Crystal	Symmetry	Case	Functional	Remark	Result
C₆H₂F₄O₂	P2₁/c	(010) plane strained biaxially by +1%	HSE06+D3(BJ)	doubtful	hole eff. mass (directional harmonic avg.) 3.212 m0
YI3	-	sheet	EV93	-	hole eff. mass (directional harmonic avg.) 0.720 m0
Ne	Fm-3m	-	MS-PBEl	doubtful	hole eff. mass (directional harmonic avg.) 6.164 m0
wurtzite AlN	-	strained +2.25% in shear between [11-20] and [1-100]	WC	-	hole eff. mass (directional harmonic avg.) 0.704 m0
r-BN	R3m	under 6 GPa	r2SCAN+rVV10	doubtful	hole eff. mass (directional harmonic avg.) 0.892 m0
Sr2CaBi2	Cmc21	-	DFT-LDA	doubtful: the gap is so narrow that the bands may be inverted	hole eff. mass (directional harmonic avg.) 0.112 m0
Li₂CuCl₃	I4/mmm	-	SCAN	-	hole eff. mass (directional harmonic avg.) 0.956 m0
C₂₂H₂₄S₂	P-1	under 0.5 GPa	DFT-LDA	doubtful	hole eff. mass (directional harmonic avg.) 3.444 m0
Ag₂CO₃	P2₁/m	-1% uniaxial strain parallel to [001]	DFT-LDA	doubtful	hole eff. mass (directional harmonic avg.) 1.259 m0
Ca₃YNP₂	Immm	-	r²SCAN	-	hole eff. mass (directional harmonic avg.) 0.307 m0
KAlTe₂	P4₂/m	(001) plane strained biaxially by +1.5%	GGA-PBEsol	-	hole eff. mass (directional harmonic avg.) 0.871 m0; energy difference ΔE with respect to the unstrained lattice 0.335 meV per atom; direction-averaged in-plane stress σ_ip (positive for tension) 0.177 GPa
α-CF₄	-	under 2 GPa	rVV10	doubtful	hole eff. mass (directional harmonic avg.) 6.210 m0